Calculated properties

Q: What does r2SCAN+rVV10 give for RuSe2Br6 (C2/m)?
A: The average QTAIM charge of Ru is 0.63 e, the average QTAIM charge of Se is 0.39 e and the average QTAIM charge of Br is -0.24 e.

Q: What does r²SCAN give for ordered Ga0.125Al0.875N (Cm, #8)?
A: The average QTAIM charge of Ga is 1.64 e, the average QTAIM charge of Al is 2.49 e and the average QTAIM charge of N is -2.38 e.

Q: What does r2SCAN+rVV10 give for RbBaInAs2 (C2/m, #12)?
A: The average QTAIM charge of Rb is 0.73 e, the average QTAIM charge of Ba is 1.28 e, the average QTAIM charge of In is 0.65 e and the average QTAIM charge of As is -1.33 e.

Task: estimate the r²SCAN result for NiCo2PdTe6 (R3, #146).
Answer: average QTAIM charge of Ni 0.12 e, average QTAIM charge of Co 0.23 e, average QTAIM charge of Pd -0.15 e and average QTAIM charge of Te -0.07 e

Task: estimate the r²SCAN result for Pa2OF8 (C2/m, #12).
Answer: average QTAIM charge of Pa 3.27 e, average QTAIM charge of O -1.07 e and average QTAIM charge of F -0.68 e

Task: estimate the r2SCAN+rVV10 result for C10H17N3O5S (P21).
Answer: average QTAIM charge of C 0.36 e, average QTAIM charge of H 0.34 e, average QTAIM charge of O -1.23 e, average QTAIM charge of N -1.01 e and average QTAIM charge of S -0.16 e

Q: What does r²SCAN give for C-type GaP3O9 (Cc)?
A: The average QTAIM charge of Ga is 2.18 e, the average QTAIM charge of P is 3.91 e and the average QTAIM charge of O is -1.55 e.

Task: estimate the r2SCAN+rVV10 result for FrRb2Au3P2 (R-3m).
Answer: average QTAIM charge of Fr 0.76 e, average QTAIM charge of Rb 0.77 e, average QTAIM charge of Au -0.37 e and average QTAIM charge of P -0.60 e

Q: What does r2SCAN+rVV10 give for Fr2P2S6 (Immm, #71)?
A: The average QTAIM charge of Fr is 0.84 e, the average QTAIM charge of P is 1.73 e and the average QTAIM charge of S is -0.86 e.

Task: estimate the r²SCAN result for Na3MnIn3S8 (R-3m, #166).
Answer: average QTAIM charge of Na 0.86 e, average QTAIM charge of Mn 1.39 e, average QTAIM charge of In 1.46 e and average QTAIM charge of S -1.05 e

Q: What does r2SCAN+rVV10 give for BiSBr (Pnma)?
A: The average QTAIM charge of Bi is 1.41 e, the average QTAIM charge of S is -0.85 e and the average QTAIM charge of Br is -0.57 e.

Task: estimate the r2SCAN+U result for Cs2Cu3TiF12 (P21/c, #14).
Answer: average QTAIM charge of Cs 0.95 e, average QTAIM charge of Cu 1.45 e, average QTAIM charge of Ti 2.58 e and average QTAIM charge of F -0.74 e

Q: What does r²SCAN give for CsCO (I4/mmm, #139)?
A: The average QTAIM charge of Cs is 0.85 e, the average QTAIM charge of C is 0.48 e and the average QTAIM charge of O is -1.33 e.

Q: What does r²SCAN give for Rb2Eu(CO3)2 (R-3m, #166)?
A: The average QTAIM charge of Rb is 0.87 e, the average QTAIM charge of Eu is 1.68 e, the average QTAIM charge of C is 2.34 e and the average QTAIM charge of O is -1.35 e.

Q: What does r2SCAN+rVV10 give for C8H20Br2CoN4O4 (P21/c, #14)?
A: The average QTAIM charge of N is -0.74 e, the average QTAIM charge of H is 0.18 e, the average QTAIM charge of Co is 1.25 e, the average QTAIM charge of C is 0.31 e, the average QTAIM charge of O is -0.77 e and the average QTAIM charge of Br is -0.66 e.

Q: What does r²SCAN give for Ti8Pt7Al15 (Imm2, #44)?
A: The average QTAIM charge of Ti is 1.13 e, the average QTAIM charge of Pt is -4.33 e and the average QTAIM charge of Al is 1.42 e.

Task: estimate the r²SCAN result for GdRh3B2 (P6/mmm).
Answer: average QTAIM charge of Gd 1.52 e, average QTAIM charge of Rh -0.45 e and average QTAIM charge of B -0.09 e

Q: What does r²SCAN give for AgSb3S5 (C2/m)?
A: The average QTAIM charge of Ag is 0.49 e, the average QTAIM charge of Sb is 1.27 e and the average QTAIM charge of S is -0.86 e.

Task: estimate the r²SCAN result for Nd2MgRuO6 (P21/c, #14).
Answer: average QTAIM charge of Nd 2.21 e, average QTAIM charge of Mg 1.75 e, average QTAIM charge of Ru 1.80 e and average QTAIM charge of O -1.33 e

Task: estimate the r2SCAN+rVV10 result for AlCl3 (C2/m, #12).
Answer: average QTAIM charge of Al 2.47 e and average QTAIM charge of Cl -0.82 e

Task: estimate the r²SCAN result for Ca2InRhO6 (P21/c, #14).
Answer: average QTAIM charge of Ca 1.60 e, average QTAIM charge of In 1.96 e, average QTAIM charge of Rh 1.85 e and average QTAIM charge of O -1.17 e

Q: What does r2SCAN+U give for CoSb2O6 (P321, #150)?
A: The average QTAIM charge of Co is 1.44 e, the average QTAIM charge of Sb is 3.10 e and the average QTAIM charge of O is -1.27 e.

Task: estimate the r²SCAN result for Ni7GaSi2 (I4/mmm, #139).
Answer: average QTAIM charge of Ni -0.24 e, average QTAIM charge of Ga 0.41 e and average QTAIM charge of Si 0.63 e

Q: What does r²SCAN give for La2Ag3ZnGa4 (P-4m2)?
A: The average QTAIM charge of La is 1.56 e, the average QTAIM charge of Ag is -0.75 e, the average QTAIM charge of Zn is -0.18 e and the average QTAIM charge of Ga is -0.17 e.

Q: What does r²SCAN give for VW4Ir5 (P4/mmm, #123)?
A: The average QTAIM charge of V is 1.19 e, the average QTAIM charge of W is 0.91 e and the average QTAIM charge of Ir is -0.97 e.

Q: What does r²SCAN give for ordered Hf0.5Zr2.5Si2 (P4/m, #83)?
A: The average QTAIM charge of Hf is 0.86 e, the average QTAIM charge of Zr is 1.16 e and the average QTAIM charge of Si is -1.67 e.

Q: What does r2SCAN+U give for MgCo3O(PO4)3 (P-1)?
A: The average QTAIM charge of Mg is 1.80 e, the average QTAIM charge of Co is 1.77 e, the average QTAIM charge of P is 3.88 e and the average QTAIM charge of O is -1.44 e.

Q: What does r²SCAN give for KAg2YF6 (R3, #146)?
A: The average QTAIM charge of K is 0.90 e, the average QTAIM charge of Ag is 0.77 e, the average QTAIM charge of Y is 2.38 e and the average QTAIM charge of F is -0.80 e.

Q: What does r²SCAN give for Cs3Pb2PaO6 (P-3m1)?
A: The average QTAIM charge of Cs is 0.82 e, the average QTAIM charge of Pb is 1.11 e, the average QTAIM charge of Pa is 2.94 e and the average QTAIM charge of O is -1.27 e.

Task: estimate the r2SCAN+rVV10 result for ZnC2S2O6F6 (R-3).
Answer: average QTAIM charge of Zn 1.51 e, average QTAIM charge of C 1.90 e, average QTAIM charge of S 3.45 e, average QTAIM charge of O -1.38 e and average QTAIM charge of F -0.66 e

Task: estimate the r²SCAN result for Y4AgInO (Cmcm, #63).
Answer: average QTAIM charge of Y 1.54 e, average QTAIM charge of Ag -2.31 e, average QTAIM charge of In -2.31 e and average QTAIM charge of O -1.56 e

Q: What does r²SCAN give for Sc2ZrIr (Cmcm, #63)?
A: The average QTAIM charge of Sc is 1.35 e, the average QTAIM charge of Zr is 0.22 e and the average QTAIM charge of Ir is -2.92 e.